Within DFT (PBEsol), ScGaN2 (#123) is found to have a single-crystal elastic constant C44 of 153.4 GPa.
Within PET-MAD-S 1.6 (machine-learned potential), Sn3Si5 (P3m1) is found to have a single-crystal elastic constant C44 of 28.91 GPa.
Within GFN1-xTB (tight binding), Pb4ZnSe5 (I4/mmm) is found to have a single-crystal elastic constant C44 of 11.22 GPa and a Poisson's ratio (Voigt–Reuss–Hill average) of 0.326.
Within PET-MAD-S 1.6 (machine-learned potential), CdCu4S5 (R3m) is found to have a single-crystal elastic constant C44 of 14.90 GPa.
LaBiLu2O6 (#164) was studied in SevenNet-0 (machine-learned potential), where its single-crystal elastic constant C44 equals 56.48 GPa.
Ta5C2N3 (#166) was studied in PET-OMat-S (machine-learned potential), where its single-crystal elastic constant C44 equals 144.0 GPa.
fluorite-type platinum dialuminide (#225) was studied in WC, where its single-crystal elastic constant C44 equals 42.54 GPa.
Within PET-OMAD-S (machine-learned potential), InAl4P5 (#160) is found to have a single-crystal elastic constant C44 of 33.62 GPa, a Poisson's ratio (Voigt–Reuss–Hill average) of 0.288, an estimated Vickers hardness (empirical correlation) of 5.856 GPa, an aggregate compressional wave velocity VP of 6.663 km s⁻¹, a S-wave velocity of the polycrystalline material of 3.637 km s⁻¹ and a Debye temperature derived from elastic moduli of 435.0 K.
Within MACE-MPA-0 (machine-learned potential), Fe4PbSi3 (R3) is found to have a single-crystal elastic constant C44 of 55.31 GPa.
C2Ge5Si5 (P3m1) was studied in PET-OMat-S (machine-learned potential), where its single-crystal elastic constant C44 equals 47.12 GPa, its Poisson's ratio (Voigt–Reuss–Hill average) equals 0.242, its aggregate compressional wave velocity VP equals 6.012 km s⁻¹, its S-wave velocity of the polycrystalline material equals 3.505 km s⁻¹ and its Debye temperature derived from elastic moduli equals 438.8 K.
In the lab, Cu (Fm-3m) shows a C44 of 75.1 GPa (A1, single crystal, 298 K, adiabatic), a Poisson's ratio of 0.34 (fcc, 293 K), a longitudinal speed of sound of 4.6 km/s (commercially pure copper M2), a transverse speed of sound of 2300 m/s (fcc) and a Debye temperature of 315 K (3-layer polytype, calorimetric, fitted where Cm = half of 3R). Cu (copper) was studied in DFT (r2SCAN), where its single-crystal elastic constant C44 equals 89.40 GPa, its Poisson's ratio (Voigt–Reuss–Hill average) equals 0.342, its aggregate compressional wave velocity VP equals 5.064 km s⁻¹, its S-wave velocity of the polycrystalline material equals 2.483 km s⁻¹ and its Debye temperature derived from elastic moduli equals 367.9 K.
InScN2 (P3m1) was studied in SevenNet-0 (machine-learned potential), where its single-crystal elastic constant C44 equals 48.06 GPa.